Computed values

With HSE06, we obtain for the oxygen vacancy with added NH near the interface of orthorhombic HfO$_{2}$(100) on amorphous SiO$_{2}$ (offset 0.3 Å from interface no. 1 toward the interior of the orthorhombic HfO$_{2}$) (remark: one site in one model; includes a wider rearrangement of the stack; not checked against measurements) a binding energy of NH at the defect relative to a free NH radical (positive if bound), same charge +1 before and after of 4.52 eV.